First-principles data

We ran r²SCAN on orthorhombic GdYAl2O6 in Pmn2_1 and found that its compression modulus is 207 GPa.

When 6R-CaGe2 is calculated with r²SCAN, the compression modulus is 57 GPa.

When rhombohedral MoTc6N in R-3 is calculated with r²SCAN, the compression modulus is 316 GPa.

We ran PBEsol on hexagonal FeRu5B12 in P-62m and found that its compression modulus is 312 GPa.

We ran r²SCAN on trigonal Pb3BiNiNb3O13 in P3_1 and found that its compression modulus is 94 GPa.

When tetragonal NbMoCH in P4/mmm is calculated with r²SCAN, the compression modulus is 286 GPa.

When tetragonal NaBa2CoN2 in P4_2/mnm is calculated with r²SCAN, the compression modulus is 54 GPa.

When GdNiO3 in Pnma is calculated with r2SCAN+U, the compression modulus is 184 GPa.

We ran r²SCAN on rhombohedral Ca3GeTe4 in R-3m and found that its compression modulus is 42 GPa.

We ran r²SCAN on tetragonal BaCaLa2O2F6 in P4mm and found that its compression modulus is 92 GPa.

When monoclinic PtSi2P2 in C2/c is calculated with r²SCAN, the compression modulus is 135 GPa.

When Na3C4S in P3m1 is calculated with r2SCAN+rVV10, the compression modulus is 49 GPa.

When triclinic SrCa3Sb4S8F4 in P1 is calculated with r²SCAN, the compression modulus is 28 GPa.

We ran r²SCAN on rhombohedral Fe8Co7Ni in R3m and found that its compression modulus is 202 GPa.

When monoclinic NbMo4N3 in C2/m is calculated with LDA, the compression modulus is 327 GPa.

We ran r²SCAN on monoclinic AgGaSi2As4 in Pc and found that its compression modulus is 74 GPa.